Simulation summary

* rhombohedral Mg₂SCl₂ (space group No. 166): r2SCAN+D4 hole effective mass m_h* harmonically averaged over directions 0.698 m_e
* Pb6CdS7 (space group I4/mmm): r2SCAN-L hole effective mass m_h* harmonically averaged over directions 0.270 m_e
* rhombohedral InYSSe (space group No. 160): DFT-PBEsol hole effective mass m_h* harmonically averaged over directions 0.266 m_e, Hill-averaged shear modulus G_H 19.33 GPa, aggregate Young's modulus Y (VRH) 49.64 GPa, elastic stiffness coefficient c11 68.85 GPa, elastic stiffness coefficient c12 22.27 GPa
* rhombohedral AgBa₂O₂F (space group No. 166): DFT (LDA) (remark: doubtful) hole effective mass m_h* harmonically averaged over directions 3.411 m_e
* AuCNS (space group R3m): DFT-r2SCAN hole effective mass m_h* harmonically averaged over directions 0.603 m_e
* tetragonal AlGe₂Sb (space group No. 122): DFT (LDA) hole effective mass m_h* harmonically averaged over directions 0.073 m_e
* tetragonal tin zinc selenide Sn₄ZnSe₅ (space group No. 79): DFT-r2SCAN (remark: doubtful) hole effective mass m_h* harmonically averaged over directions 0.318 m_e
* Rb2NaRhI4Br2 (space group C2/m): TASK (remark: doubtful) hole effective mass m_h* harmonically averaged over directions 3.277 m_e
* orthorhombic thallium palladium oxide Tl₂PdO₂ (space group No. 36): r2SCAN+D3(BJ)-ATM (remark: doubtful: the gap is so narrow that the bands may be inverted) hole effective mass m_h* harmonically averaged over directions 0.631 m_e
* rhombohedral scandium indium nitride ScInN₂ (space group No. 160): TASK hole effective mass m_h* harmonically averaged over directions 0.937 m_e
* monoclinic aluminum scandium oxide AlScO₃ (space group No. 11): r2SCAN+rVV10 (remark: doubtful) hole effective mass m_h* harmonically averaged over directions 1.780 m_e
* monoclinic Rb₄Cs₂OTe₂ (space group No. 12): DFT-PBEsol (remark: doubtful) hole effective mass m_h* harmonically averaged over directions 3.583 m_e
* monoclinic Tl₃Ca₃Se₂SCl₃ (space group No. 8): rVV10 hole effective mass m_h* harmonically averaged over directions 0.676 m_e, Hill-averaged shear modulus G_H 12.35 GPa, aggregate Young's modulus Y (VRH) 32.10 GPa, frequency of the highest optical mode at Γ in the computed cell 234.2 cm^-1, CaTlSeCl–CaTlSCl mixing energy (R3m endmembers as reference) -0.090 meV/atom, ν_H 0.299
* tetragonal Mg₂SiGeSb₄ (space group No. 82): DFT-r2SCAN hole effective mass m_h* harmonically averaged over directions 0.170 m_e, frequency of the highest optical mode at Γ in the computed cell 331.2 cm^-1, MgGeSb₂–MgSiSb₂ mixing energy (I-42d endmembers as reference) -0.421 meV/atom
* AgCo2BO4 (space group I-42m): DFT-r2SCAN (remark: not the ground state; doubtful) hole effective mass m_h* harmonically averaged over directions 2.527 m_e
* hexagonal potassium lanthanum oxide KLaO₂ (space group No. 194): r2SCAN+D3(BJ)-ATM (remark: doubtful) hole effective mass m_h* harmonically averaged over directions 1.792 m_e
* Y5LiS8 (space group I-4): r2SCAN+SOC hole effective mass m_h* harmonically averaged over directions 0.676 m_e
* trigonal magnesium cadmium zinc selenide MgCd₃Zn₂Se₆ (space group No. 156): DFT-r2SCAN hole effective mass m_h* harmonically averaged over directions 0.394 m_e
* tetragonal HgAgCuSiTe₄ (space group No. 82): HSE12 hole effective mass m_h* harmonically averaged over directions 0.211 m_e, Cu₂HgSiTe₄–Ag₂HgSiTe₄ mixing energy (I-42m endmembers as reference) 2.053 meV/atom
* rhombohedral Na₂SiSeO₆ (space group No. 146): DFT (LDA) (remark: doubtful) hole effective mass m_h* harmonically averaged over directions 6.711 m_e
* monoclinic AcLaLi₄K₂As₄ (space group No. 12): DFT-r2SCAN hole effective mass m_h* harmonically averaged over directions 0.395 m_e, KLi₂AcAs₂–KLi₂LaAs₂ mixing energy (P-3m1 endmembers as reference) 3.117 meV/atom
* Sb2Te2O7 (space group C2/m): DFT-r2SCAN (remark: doubtful) hole effective mass m_h* harmonically averaged over directions 1.092 m_e
* tetragonal magnesium arsenide MgAs₂ (space group No. 98): optB86b-vdW hole effective mass m_h* harmonically averaged over directions 0.267 m_e
* orthorhombic magnesium cadmium oxide Mg₃CdO₄ (space group No. 25): DFT-PBEsol hole effective mass m_h* harmonically averaged over directions 0.973 m_e, Hill-averaged shear modulus G_H 45.52 GPa, aggregate Young's modulus Y (VRH) 121.8 GPa, ν_H 0.338, longitudinal acoustic velocity (polycrystalline average) 6.641 km s⁻¹
* monoclinic InSeF (space group No. 12): rVV10 hole effective mass m_h* harmonically averaged over directions 0.703 m_e, Hill-averaged shear modulus G_H 11.21 GPa, aggregate Young's modulus Y (VRH) 29.83 GPa, ν_H 0.330
* tetragonal BeCa₃N₂O (space group No. 123): DFT-PBEsol hole effective mass m_h* harmonically averaged over directions 0.699 m_e, Hill-averaged shear modulus G_H 50.05 GPa, aggregate Young's modulus Y (VRH) 128.4 GPa, elastic stiffness coefficient c11 190.3 GPa, elastic stiffness coefficient c12 45.14 GPa
* tetragonal magnesium cadmium zinc oxide MgCdZn₂O₄ (space group No. 111): r2SCAN+D4 hole effective mass m_h* harmonically averaged over directions 0.659 m_e
* orthorhombic CuLi₄NBr₂ (space group No. 71): DFT-r2SCAN (remark: doubtful) hole effective mass m_h* harmonically averaged over directions 1.092 m_e
* hexagonal Ca₆SeS₅ (space group No. 189): WC hole effective mass m_h* harmonically averaged over directions 0.474 m_e
* monoclinic GaAlSTe₂ (space group No. 9): DFT-PBEsol hole effective mass m_h* harmonically averaged over directions 0.431 m_e, Hill-averaged shear modulus G_H 17.25 GPa, aggregate Young's modulus Y (VRH) 42.23 GPa, frequency of the highest optical mode at Γ in the computed cell 456.4 cm^-1, Ga₂STe₂–Al₂STe₂ mixing energy (Imm2 endmembers as reference) 2.524 meV/atom, ν_H 0.224
* rhombohedral Sb₃GaS₃Se₃ (space group No. 146): HLE16 hole effective mass m_h* harmonically averaged over directions 2.957 m_e
* tetragonal CuAgBa₂Te₂F₂ (space group No. 115): DFT (LDA) hole effective mass m_h* harmonically averaged over directions 0.440 m_e